Crystal	Space group	Theory	Wavelength of the dip in R(λ) [nm]	Reflectivity at the dip [%]
intermetallic CuAg3Zn4	P4/mmm	r²SCAN	420	56